1. SrRh2O6 (P-31m): DFT (PBEsol) mean density of states in a window of roughly ±0.4 eV centred on E_F 0.757 states/eV per atom, spin polarization near E_F 1.00 %, max. atomic spin moment m_s 0.188 Bohr magnetons